First-principles data

Ca2LaAg in Cmcm; r2SCAN; magnetic moment: 0.00 μB/atom
Rb6Co3Cl14 in P1, No. 1; r2SCAN+U+rVV10; magnetic moment: 0.22 μB/atom
UNiSi in Pnma, No. 62; r2SCAN; magnetic moment: 0.00 μB/atom
Rb8Br3Cl4 in C2/m, No. 12; r2SCAN+rVV10; magnetic moment: 0.00 μB/atom
Ba3O2 in I4_1md, No. 109; r2SCAN+rVV10; magnetic moment: 0.00 μB/atom
Tl2MnSiS4 in P-1, No. 2; r2SCAN+rVV10; magnetic moment: 0.00 μB/atom
Sr3AuIn in C2/m; r2SCAN; magnetic moment: 0.00 μB/atom
YbMnIrGe2 in I-4m2; r2SCAN; magnetic moment: 0.03 μB/atom
Cs3ScNp2S6 in C2/m, No. 12; r2SCAN+rVV10; magnetic moment: 0.00 μB/atom
BaSr7Ca4 in Cm; r2SCAN; magnetic moment: 0.00 μB/atom
Li4Mn3Sb(PO4)4 in P1, No. 1; r2SCAN+U; magnetic moment: 0.14 μB/atom
PbAu3O6 in C2/m, No. 12; r2SCAN; magnetic moment: 0.00 μB/atom
Cs8Br3Cl4 in C2/m, No. 12; r2SCAN+rVV10; magnetic moment: 0.00 μB/atom
Ca6Ge2N in Fm-3m, No. 225; r2SCAN; magnetic moment: 0.00 μB/atom
La6ReI10 in P-1, No. 2; r2SCAN+rVV10; magnetic moment: 0.00 μB/atom
La6N4Te in Cmcm, No. 63; r2SCAN; magnetic moment: 0.00 μB/atom
ytterbium phosphate in I4_1/amd, No. 141; r2SCAN; magnetic moment: 0.17 μB/atom
Cs4CaF5 in I4/m; r2SCAN; magnetic moment: 0.00 μB/atom
SrLa2Ru in R-3m, No. 166; r2SCAN; magnetic moment: 0.00 μB/atom
Sc3RhN in Cmcm; r2SCAN; magnetic moment: 0.00 μB/atom
Sr5Ni4Zn in C2/m; r2SCAN; magnetic moment: 0.00 μB/atom
LaScSb in I4/mmm, No. 139; r2SCAN+rVV10; magnetic moment: 0.60 μB/atom
KMgPaTe3 in P21/m; r2SCAN+rVV10; magnetic moment: 0.00 μB/atom
Cs3BiF7 in Cm, No. 8; r2SCAN; magnetic moment: 0.00 μB/atom